Computed values

AsP in R-3m, #166, free-standing 2D crystal, 1 layer; BEEF-vdW; cleaving energy: 0.1 J/m²
W4MoO12 in I4/mmm, #139, neutral O self-interstitial (O_{i}), 34-atom cell, from the pure elements; HSE (remark: doubtful: it includes the strain energy of another functional's geometry); E_form: -0.6 eV
CdZn3S3Te in Cm, #8, P at the S position (P_{S}) (site 3 of 3), 1 in 12; r2SCAN+D3(BJ) (remark: doubtful); M_tot per cell: 0.333 μ_B; maximum atom-resolved spin moment: 0.069 μ_B
LaPdAuAg in R3m, #160, (11-20) slab, 6.9 Å film; PET-OMat-S (machine-learned potential); surface energy σ: 0.8 J/m²
FrAuSe in Cmcm, #63, Hg at the Au position (Hg_{Au}), 12.5% Hg; GGA-PBEsol; M_tot per cell: 1 μ_B; maximum atom-resolved spin moment: 0.196 μ_B
Zr5TaZn4 in P4/mmm, (110) surface, 4.7 Å film; GGA-PBEsol; calculated VBM–CBM gap: 0.0 eV
Sr2RhGa6 in P-3m1, #164; PET-MAD-S 1.6 (machine-learned potential); formation enthalpy: -0.5 eV atom⁻¹
MgMoF6 in C2/m, #12, free-standing 2D crystal, 2 layers; HSE03; magnetic moment per atom: 0.2 μB/atom
Cd2Hg2ZnS5 in Cm, #8, (0 1 0) slab, 8.1 Å film; GGA-PBEsol; calculated minimum direct band gap: 1.302 eV
V3Zn3Al in P63/m, #176; PET-OMAD-S (machine-learned potential); Voigt–Reuss–Hill shear modulus: 46.90 GPa; isotropic Young's modulus in the Voigt–Reuss–Hill (VRH) scheme: 126.1 GPa; elastic modulus C11: 219.2 GPa; elastic modulus C12: 133.9 GPa; elastic modulus C13: 75.40 GPa; elastic modulus C33: 217.9 GPa
hcp Y, substitutional Sc (Sc_{Y}), 1 in 36; r2SCAN+rVV10+SOC; near-Fermi-level density of states (DOS, window half-width ≈ 0.4 eV): 1.605 states/eV per atom
Cs2TaSBr5 in I4mm, #107; CAM-B3LYP; calculated width of the largest electronic gap close to EF: 5.819 eV; calculated energy gap between occupied and unoccupied states: 5.819 eV
CaSi3 in I4/mmm, #139, Bi at the Si position (Bi_{Si}) (site 2 of 2), 1 in 48; rVV10; near-Fermi-level density of states (DOS, window half-width ≈ 0.4 eV): 0.339 states/eV per atom
RhZn7 in Fm-3m, #225, neutral antisite Zn on the Rh sublattice (Zn_{Rh}), 32-atom cell, Zn-rich; PET-OMat-S (machine-learned potential); E_form: 0.2 eV
B4 MgS, (11-20) slab, 10.1 Å film; TASK; electron affinity (EA): 1.0 eV
ZrCr6P4 in P-6m2, #187, neutral C interstitial defect (C_{i}), 33-atom cell, from the pure elements; LDA (remark: doubtful: it includes the strain energy of another functional's geometry); E_form: 1.7 eV